Simulation summary

With r2SCAN+rVV10, we obtain for InSbTe in P$\bar{3}$m1, #164 a bulk modulus of 48 GPa. With r²SCAN, we obtain for Sr$_2$Nb$_5$O$_9$ in P4/mmm, #123 a bulk modulus of 198 GPa. Calculations on Dy$_2$MgTa$_2$WN$_6$ in Cmcm, #63 with r²SCAN yield a bulk modulus of 269 GPa. Calculations on Tm2NiGe6 in Cmce with r²SCAN yield a bulk modulus of 101 GPa.